First-principles data

According to DFT-r2SCAN, CuYSm₂O₅ [P-6m2, hexagonal] has a density of 6.08 g/cm³.
According to DFT-r2SCAN, CuIr₆Ta₇ [P4/mmm, tetragonal] has a magnetization M of 0.00 μ_B/atom.
According to r²SCAN+rVV10, Ba2OTe [P4/nmm] has a bulk elastic modulus of 41 GPa.
According to DFT-r2SCAN, Cu₂NiZr [Cmcm, orthorhombic] has a density of 8.23 g/cm³, a decomposition energy (negative if stable) of 70 meV per atom, a cohesive energy of 4.74 eV per atom and a total density of states (TDOS) at E_F of 0.58 per eV per atom.
According to DFT-HSE06, Tc₃Sn₃Sr₂Ba₄O₁₈ [P4/mbm, tetragonal] has a computed electronic band gap of 2.12 eV.
According to DFT-r2SCAN, Pt₃Ir₃Zr₂ [P6₃/mmc, hexagonal] has a shear modulus of 136 GPa and an elastic modulus (E) of 349 GPa.
At the r²SCAN+rVV10 level, InBi₃Te₆ [P2/m, monoclinic] shows a volume of 35.3 Å^3/atom.
According to rev-vdW-DF2, PdGeS₃ [Pmma, orthorhombic] has a formation enthalpy of -0.37 eV per atom.
At the DFT-r2SCAN level, In₃B₄ [R-3m, rhombohedral] shows a volume of 16.2 Å^3/atom.
At the vdW-DF-cx level, CdI2-type GeS₂ shows a computed electronic band gap of 0.56 eV. In experiments on GeS2 (phase not stated), the band gap is 3.4 eV.
According to DFT-r2SCAN, Sn₉Ni₃Co₉Zr₈Sc [P31m, trigonal] has a formation enthalpy of -0.50 eV per atom.
At the DFT-r2SCAN level, Co₃YB₂ [P6/mmm, hexagonal] shows a magnetization M of 0.00 μ_B/atom.
According to DFT-r2SCAN, AgLiF₄ [C2/m, monoclinic] has a F₂ release energy of 2.03 eV per molecule and a mass loss as F₂ in the first decomposition step of 10 %.
At the r²SCAN+rVV10 level, BiIn₂Au [P-3m1, trigonal] shows a volume of 26.1 Å^3/atom.
At the DFT-HSE06 level, AgCaF₄ [I4/mcm, tetragonal] shows a magnetization M of 0.00 μ_B/atom.
According to DFT-r2SCAN, Fe7Rh4Ga [P-3m1] has a maximum atomic magnetic moment μ_max of 3.30 μ_B, a volume magnetization μ_0M of 1.78 T, a spin polarization ratio at the Fermi energy (absolute value) of 47 % and a min(E_non-FM) − E_FM of 58 meV per magnetic atom.
According to r²SCAN+rVV10, TaGaCo₂S₆ [R-3m, rhombohedral] has a volume of 16.7 Å^3/atom.
At the DFT-r2SCAN level, Pt₅Sr₃Ba [Cmc2₁, orthorhombic] shows a density of 9.89 g/cm³, a decomposition energy (negative if stable) of 28 meV per atom, a cohesive energy of 4.88 eV per atom and a total density of states (TDOS) at E_F of 0.31 per eV per atom.
At the r²SCAN+U+rVV10 level, SnZrNiO₆ [P2₁/c, monoclinic] (remark: the magnetic order is undecided) shows a magnetization M of 0.11 μ_B/atom.
According to r²SCAN+rVV10, MgCu₂Y₂S₅ [I4/mmm, tetragonal] has a volume of 20.0 Å^3/atom.
At the r²SCAN+U level, Fe₆Ba₂O₁₁ [P-6, hexagonal] shows a density of 4.44 g/cm³ and a decomposition energy (negative if stable) of 86 meV per atom.
According to DFT-r2SCAN, the (110) surface of Sn₂Ag₃Ge₃P₆ [I-43m, cubic] has an ionization energy of 5.10 eV.
At the DFT-r2SCAN level, RuZnAg₂O₄ [P2/c, monoclinic] shows a formation enthalpy of -0.90 eV per atom.
According to r²SCAN+rVV10, the (11-23) surface of Ga₂Sb₂S [P-6m2, hexagonal] has a surface energy γ of 0.22 J/m².